First-principles data

We ran DFT-PBEsol on Ti4Al3 (space group P6/mmm) (remark: without LO-TO splitting) and found that its highest-frequency Γ mode without LO–TO splitting is 500 1/cm.

We ran DFT-PBEsol on BaSr2MgTe4 (space group P2/m) and found that its bulk modulus B0 is 37 GPa.

We ran DFT-r2SCAN on CoNi4Al5 (space group P3m1) (under 8 GPa) and found that its DOS within ~0.2 eV of EF is 0.558 states/eV per atom, its spin polarization ratio near the Fermi energy is -23.60 % and its max. atomic spin moment ms is 1.498 μ_B.

When BiTaTe4 (space group C2/m) is calculated with rev-vdW-DF2, the atomic volume is 32 Å³/atom.